HgCd₃STe₃ in Pm, at 6 GPa
functional: r2SCANh
calculated smallest direct gap: 1.249 eV

GaSc₂N₃ in I4/mmm, -1% biaxial strain in the (001) plane
functional: ωB97X
calculated smallest direct gap: 6.399 eV

NaSr2LaTe4 in P2/m
functional: PBEsol+D3
calculated smallest direct gap: 0.806 eV

MgTlO6I in P312, at 8 GPa
functional: LDA
calculated smallest direct gap: 1.154 eV

Sn2Sb2STe4 in P-3m1
functional: PBE0
calculated smallest direct gap: 0.979 eV

CdPb₃SSe₃ in Imm2, -1% biaxial strain in the (001) plane
functional: r2SCAN+rVV10
calculated smallest direct gap: 1.359 eV

Zr4S5Se3 in Pm
functional: rVV10
calculated smallest direct gap: 0.619 eV

AgLi₂NaI₄ in I4̄2m
functional: PBEsol+D3(BJ)
calculated smallest direct gap: 3.024 eV

GeSi3C4 in P-4m2, -1.5% uniaxial strain along [001]
functional: HSE06
calculated smallest direct gap: 2.294 eV

SnInAlSrO₆ in R3, -2% biaxial strain in the (11-20) plane
functional: HSE06
calculated smallest direct gap: 4.660 eV

TlK₂Cl₃ in Immm
functional: PBEsol
calculated smallest direct gap: 3.866 eV

InPCl₆ in P312
functional: LDA
calculated smallest direct gap: 2.698 eV

Tl2AlH5 in P4/mmm
functional: GW (G₀W₀@r2SCAN)
calculated smallest direct gap: 2.520 eV

V₂MgS₆ in C2/m, +1.5% biaxial strain in the (001) plane
functional: SOGGA11-X
calculated smallest direct gap: 3.277 eV

Cu₂SrO₄ in Pmna
functional: HSE06
calculated smallest direct gap: 2.434 eV

sodium hydrogen sulfide (NaHS) in Cmcm
functional: PBEsol
calculated smallest direct gap: 2.926 eV

cesium hexafluoroiodate(V) (CsIF₆) in R3̄, +2% biaxial strain in the (10-10) plane, other dimensions held
functional: HSE06
calculated smallest direct gap: 5.313 eV

Hf₂CaSrN₄ in P4mm, +1.6% biaxial strain in the (001) plane
functional: LC-ωPBE
calculated smallest direct gap: 7.598 eV

K₂SeI₄ in I4/mmm, +1.12% shear strain between [001] and [110]
functional: DD-r2SCANH
calculated smallest direct gap: 3.217 eV

Ga2BP3 in Cmc21, -1.5% uniaxial strain along [010]
functional: HSE06
calculated smallest direct gap: 2.289 eV

Na2KPS4 in I-42m
functional: LDA
calculated smallest direct gap: 2.313 eV

KAsF₄ in C2, +0.75% biaxial strain in the (001) plane
functional: HISS
calculated smallest direct gap: 7.162 eV

CdB₂ZrS₃O₃ in P1
functional: HISS
calculated smallest direct gap: 4.139 eV
hole mass (harmonic mean over directions): 1.657 m_e
shear modulus (Hill average): 22.17 GPa
Young's modulus (Hill average): 55.23 GPa
Poisson's ratio (Hill average): 0.246
longitudinal speed of sound in a polycrystal: 4.319 km/s

calcium hafnate (CaHfO₃) in R3̄c
functional: GLLB-SC
calculated smallest direct gap: 7.609 eV

ordered Ge₀.₅Sn₀.₅O₂ in Cmmm
functional: AK13
calculated smallest direct gap: 1.977 eV

Ga₅Sb₃Te₃ in Pmm2, on the lattice of Al5Sb3Te3
functional: HSE06
calculated smallest direct gap: 0.741 eV

HgBeS₂ in I4̄2d
functional: HSE06
calculated smallest direct gap: 2.536 eV

BaCdTe2 in I-4m2
functional: WC
calculated smallest direct gap: 0.917 eV

AlYLa₂O₆ in R3̄
functional: mTASK
calculated smallest direct gap: 5.968 eV

TlPbRbBr₆ in P312
functional: GW (G₀W₀@r2SCAN)
calculated smallest direct gap: 3.625 eV

Cs2Mg2SbBi in P4mm
functional: HSE06
calculated smallest direct gap: 1.308 eV
hole mass (harmonic mean over directions): 0.477 m_e

MgO in R3m, on the lattice of ZnO
functional: PBEsol
calculated smallest direct gap: 3.594 eV
experiment: unstrained MgO (Fm-3m): band gap 7.8 eV (direct)